First-principles data

reaction tmm* + O* → CH2C(CH)CH2* + OH* on Ru(10-15), tmm: trimethylenemethane by rev-vdW-DF2 (remark: this method missed its lab check) => E_act vs. separately adsorbed reactants 1.63 eV
reaction Mo(acac)* + O* → Mo(CH3C(O)CC(CH3)O)* + OH* on Mo(110), acac: acetylacetonate by RPBE//rev-vdW-DF2 (remark: the barrier may be far too high, as the path may not begin at the reactant's lowest pose) => E_act vs. separately adsorbed reactants 1.94 eV